- low-density a-InGaZnO4 (ρ = 4.75 g/cm³), O atom (bonded to 3 In and 1 Ga; 3.03 Å from the defect) at an O vacancy (charge +2; the missing O was bonded to 3 In and 1 Ga; nearest metals In at 2.4 Å, In at 2.6 Å, Ga at 2.7 Å, In at 3.0 Å and Zn at 3.6 Å): DFT (r2SCAN) (remark: such values missed their lab check; a learned potential made the glass; the structure isn't a minimum in HSE06; includes a lasting rearrangement of the glass; the sign means little, as η is near 1) oxygen-17 quadrupolar coupling C_Q -2.94 MHz, asymmetry parameter of the nuclear quadrupole interaction 0.92